DFT results

antiparallel bilayer of MgBr2 on HfSe2 with its upper layer shifted 5/6 of the cell's long diagonal from AbC CbA stacking, sites lettered from the bottom, anions in capitals, strained to a common lattice, AbC AcB is at 1/3
functional: r²SCAN+rVV10
remark: not checked against measurements
total energy relative to the AbC AcB stacking: 39.28 meV per unit cell
interlayer separation measured between the facing planes of atoms: 3.607 Å
potential step (top vacuum minus bottom vacuum): 85.6 mV

bilayer van der Waals heterostructure of MgCl2 on HfS2 in the antiparallel AbC BaC configuration, sites lettered from the bottom, anions in capitals, strained to a common lattice
functional: DFT-LDA
remark: not checked against measurements
total energy relative to the AbC AcB stacking: 10.40 meV per unit cell
interlayer separation measured between the facing planes of atoms: 3.008 Å
potential step (top vacuum minus bottom vacuum): 81.2 mV
rigid-layer shear (C) mode frequency: 14.7 cm^-1
rigid-layer breathing mode frequency: 37.7 cm^-1

AbC/CbA-stacked PtSSe over PtS2 (Se, Pt and S planes from the bottom up), sites lettered from the bottom, anions in capitals, strained to a common lattice
functional: DFT-LDA
remark: not checked against measurements
total energy relative to the AbC AcB stacking: 121.75 meV per unit cell
interlayer separation measured between the facing planes of atoms: 3.689 Å
potential step (top vacuum minus bottom vacuum): -592.6 mV